compound, system, functional, remark, isotropic ⁹⁹Tc hyperfine coupling a [MHz], axial ⁹⁹Tc hyperfine coupling b (A∥ = a + 2b) [MHz]
GaN, "substitutional technetium on the gallium site, charge +1, spin 1/2, about Cs symmetry, nucleus: Tc with 4 N at 1.92 to 2.01 Å, part of the defect and with the most spin", DD-PBE0 on HSE06 geometries, "transition-metal guests' couplings missed their lab check; the orbital term is left out, and may be large", -260, 122